| formula | functional | result |
|---|---|---|
| Ga$_{4}$As$_{3}$Sb structure under an imposed strain of +1.7% | VASP (HSE06, coarse mesh) | log10 of the direct electron-electron-hole Auger recombination coefficient -30.17 cm⁶/s; log₁₀ C$_{hhe}$ (direct) -27.35 cm⁶/s; energy of the lowest X or L valley above the Γ valley 0.440 eV |
| Ga$_{2}$In$_{2}$As$_{3}$Sb structure under an imposed strain of −2% | VASP (mBJ) | log10 of the direct electron-electron-hole Auger recombination coefficient -27.50 cm⁶/s; log₁₀ C$_{hhe}$ (direct) -27.07 cm⁶/s; energy of the lowest X or L valley above the Γ valley 0.421 eV |
| GaSb structure under an imposed strain of +1.25% | VASP (mBJ) | log10 of the direct electron-electron-hole Auger recombination coefficient -28.70 cm⁶/s; log₁₀ C$_{hhe}$ (direct) -28.65 cm⁶/s; energy of the lowest X or L valley above the Γ valley 0.224 eV |
| structure with chemical formula InAs | VASP (HSE06, coarse mesh) | log10 of the direct electron-electron-hole Auger recombination coefficient -27.11 cm⁶/s; energy of the lowest X or L valley above the Γ valley 1.16 eV |